* γ-trisilicon tetranitride (Fd-3m), +3% biaxial strain in the (111) plane: GGA-PBEsol median optical transition energy 9.354 eV, strain energy per atom 35.04 meV/atom, mean in-plane normal stress in the tension-positive convention 21.48 GPa